Computed values

oxidative addition of CH3OH to Rh(hfac)(CO)2 in the gas phase, giving RhH(CH3O)(hfac)(CO)2, hfac: hexafluoroacetylacetonate; r²SCAN-D4//ωB97X-D3(BJ) (remark: the same calculation in ωB97M-V missed its lab check on transition metals' reaction enthalpies; a species has a lower, rearranged form); enthalpy change of the reaction at 298 K: 71.0 kJ/mol